Calculated properties

| Formula | Symmetry | System | Theory | Remark | Workfunction [eV] |
|---|---|---|---|---|---|
| cubic CoMgRhSi (110) surface | F-43m | 8.2 Å film | DFT-r2SCAN | - | 4.4 |
| cubic AuMgSb (110) surface | F-43m | 6.8 Å film | DFT-r2SCAN | - | 4.3 |
| trigonal PdPtSb2 (10-10) surface | P-3m1 | 14.3 Å film | DFT (LDA) | - | 4.8 |
| Fe3Ir8 | - | thin (100)-oriented layer, about 8 Å thick ({510} on the underlying cubic axes) | DFT-HSE06 | doubtful | 4.9 |
| hexagonal AuSiY (11-20) surface | P-6m2 | 8.5 Å film | DFT-r2SCAN | - | 4.0 |
| Ag3In | I4/mmm | (100) surface, 4.2 Å film | DFT-PBEsol | - | 4.3 |
| SrPtAuSn2 | P4/nmm | (100) surface, 9.4 Å film | DFT-HSE06 | - | 4.0 |
| La4GaSb | C2/c | (100) surface, 8.2 Å film | r2SCAN+SOC | - | 2.6 |
| Fe2Pd7 | Fmmm | (010) surface, 11.3 Å film | DFT-HSE06 | - | 4.6 |
| cubic AgAlHfPd (110) surface | F-43m | 13.6 Å film | DFT-HSE06 | - | 4.2 |
| tetragonal NiTiZr2 (110) surface | P4mm | 8.7 Å film | vdW-DF3-opt2 | - | 3.9 |
| Sc4Ga2O | I4/mmm | (100) surface, 10.4 Å film | DFT-r2SCAN | - | 3.2 |
| trigonal AuCuNi2Sn4 (10-10) surface | P-3m1 | 7.0 Å film | DFT-r2SCAN | - | 4.3 |
| tetragonal CaPRh (110) surface | I41md | 10.2 Å film | DFT-PBEsol | - | 3.8 |
| ZrTi2C3 | I4/mmm | (110) surface, 8.9 Å film | r2SCAN+SOC | - | 4.1 |
| monoclinic BiRhSr (010) surface | P21/m | 11.3 Å film | DFT-PBEsol | - | 3.4 |
| TiFeCoSn | F-43m | (110) surface, 8.5 Å film | SOGGA | doubtful | 4.5 |
| Z-phase CrNTa (100) surface | P4/nmm | 7.5 Å film | TM | - | 4.2 |
| Sc2Ti2Ge2N | I4/mmm | (100) surface, 10.0 Å film | DFT-PBEsol | - | 3.7 |
| orthorhombic Ta2Ti2Zn (010) surface | Fmmm | 6.5 Å film | DFT-PBEsol | - | 4.5 |
| hexagonal Nb3Se4 (0001) surface | P63/m | 5.1 Å film | DFT-r2SCAN | - | 4.4 |
| cubic AuBiTe (001) surface | P213 | 13.8 Å film | DFT-PBEsol | - | 4.3 |
| D019 Ir3W (10-10) surface | - | 14.3 Å film | DFT-PBEsol | - | 5.1 |
| Ti3In2 | R-3m | (0001) surface, 4.9 Å film | DFT-HSE06 | doubtful | 4.3 |